* (10-14) YPtAs surface (P63/mmc), outermost layer PtAs, subsurface PtAs and 4 Y: DFT-r2SCAN displacement of surface arsenic atoms away from the middle of the slab -0.04 Å, displacement of surface platinum atoms away from the middle of the slab -0.49 Å
* Y2RhSi3 (P63/mmc), (10-10) surface, ending in half a plane of Y over Y: DFT-r2SCAN displacement of surface yttrium atoms away from the middle of the slab -0.25 Å
* (10-11) Ba3OS2 surface (P-3m1), outermost layer a half-occupied layer of O, subsurface Ba: r²SCAN+rVV10 displacement of surface oxygen atoms away from the middle of the slab -0.96 Å
* (010) Cs2Ni(NO3)4 surface (P-1), outermost layer a half-occupied layer of O, subsurface a half-occupied layer of O, a half-occupied layer of O, N, a half-occupied layer of O and N: r²SCAN+U displacement of surface oxygen atoms away from the middle of the slab -0.72 Å